Computed values

According to r²SCAN, Rh6WMg (Fm-3m, #225) has a heat of formation of -0.27 eV atom⁻¹.
According to HSEsol, ScHS (P63/mmc, #194) has a heat of formation of -1.57 eV atom⁻¹.
According to r2SCAN+rVV10, BeRbSb (P63/mmc, #194) has a heat of formation of -0.33 eV atom⁻¹.
According to r²SCAN, WZ AlAs has a heat of formation of -0.62 eV atom⁻¹. In the lab, AlAs (cubic, F-43m) shows a formation enthalpy of -116.3 kJ/mol (298 K).
According to r²SCAN, full-Heusler Rh2MnHf (spin-paired calculation) has a heat of formation of -0.03 eV atom⁻¹.
According to r²SCAN, ScLiCl3 (P-1, #2) has a heat of formation of -2.10 eV atom⁻¹.
At the r2SCAN+U level, NiCdF5 (P-1, #2) shows a heat of formation of -2.13 eV atom⁻¹.
At the r2SCAN+rVV10 level, AlIn2LiCl6 (Fm-3m, #225) shows a heat of formation of -1.56 eV atom⁻¹.
At the r²SCAN level, Fe4Li5O8 (P1, #1) shows a heat of formation of -1.84 eV atom⁻¹.
According to HSE, Mg2SeS (I-42d, #122) has a heat of formation of -1.49 eV atom⁻¹.
According to r²SCAN, AuPtHo6 (Amm2, #38) has a heat of formation of -0.63 eV atom⁻¹.
According to r2SCAN+rVV10, Hf2SbS5I (C2/m, #12) has a heat of formation of -1.29 eV atom⁻¹.
According to r²SCAN, KAgSc2Se4 (Imma) has a heat of formation of -1.51 eV atom⁻¹.
At the GGA-PBE level, Ir2Si (Fm-3m, #225) shows a heat of formation of -0.47 eV atom⁻¹.
At the r2SCAN+rVV10 level, rhombohedral TaScPb2O6 shows a heat of formation of -2.65 eV atom⁻¹.
At the r²SCAN level, Hg3ZrGeTe (P4/nmm, #129) shows a heat of formation of -0.44 eV atom⁻¹.